{"compound": "NdCo2B2(100)", "space_group": "I4/mmm", "system": "3.5 Å film", "method": "PBEsol+SOC", "E_surf [J/m²]": 2.59}
{"compound": "MgHgTe2", "space_group": "P3m1", "system": "(11-20) surface, 4.6 Å film", "method": "HSE06", "E_surf [J/m²]": 0.18}
{"compound": "WVO4", "space_group": "Pbcn", "system": "(010) surface, 16.6 Å film", "method": "MACE-MPA-0 (machine-learned potential)", "remark": "not the ground state", "E_surf [J/m²]": 1.27}
{"compound": "Y2Ni2Ga(010)", "space_group": "Immm", "system": "5.3 Å film", "method": "PET-OMat-S (machine-learned potential)", "E_surf [J/m²]": 1.26}
{"compound": "LaSc2Ga4", "space_group": "Immm", "system": "(100) surface, 8.1 Å film", "method": "r2SCAN+SOC", "remark": "doubtful: it includes the strain energy of another functional's geometry", "E_surf [J/m²]": 1.38}
{"compound": "BaMg3Ga2(110)", "space_group": "C2/m", "system": "8.8 Å film", "method": "HSE03", "remark": "doubtful: it includes the strain energy of another functional's geometry", "E_surf [J/m²]": 0.84}
{"compound": "Ru3Ga2Al(100)", "space_group": "Cmmm", "system": "6.3 Å film", "method": "HSE06", "remark": "doubtful: it includes the strain energy of another functional's geometry", "E_surf [J/m²]": 2.12}
{"compound": "Rb2LiAlF6(11-20)", "space_group": "P-3m1", "system": "11.7 Å film", "method": "HSE06", "E_surf [J/m²]": 0.28}
{"compound": "ZrPdIn2(001)", "space_group": "Cmcm", "system": "13.9 Å film", "method": "r²SCAN", "E_surf [J/m²]": 1.49}
{"compound": "GdAgSi(10-10)", "space_group": "P-62m", "system": "18.1 Å film", "method": "PBEsol", "E_surf [J/m²]": 1.57}
{"compound": "BaRu2O6(100)", "space_group": "Pbam", "system": "6.0 Å film", "method": "r2SCAN+D3(BJ)-ATM", "E_surf [J/m²]": 0.97}
{"compound": "ZrPo(10-10)", "space_group": "P63/mmc", "system": "6.5 Å film", "method": "PBEsol", "E_surf [J/m²]": 0.42}
{"compound": "BaYAgSe3", "space_group": "Cmcm", "system": "(110) surface, 12.1 Å film", "method": "vdW-DF3-opt2", "remark": "doubtful: it includes the strain energy of another functional's geometry", "E_surf [J/m²]": 0.73}
{"compound": "MoSi2-type Au2Al(100)", "system": "6.7 Å film", "method": "HSE06", "remark": "doubtful: it includes the strain energy of another functional's geometry", "E_surf [J/m²]": 1.26}
{"compound": "NbMo2Al8(100)", "space_group": "C2/m", "system": "13.6 Å film", "method": "PBEsol", "E_surf [J/m²]": 2.23}
{"compound": "Rh2Pt5(001)", "space_group": "C2/m", "system": "6.1 Å film", "method": "PBEsol", "E_surf [J/m²]": 2.44}